Simulation summary

orthorhombic La$_{3}$AlTe$_{6}$ [Cmc2$_{1}$, #36]
functional: r²SCAN+rVV10
compression modulus: 40 GPa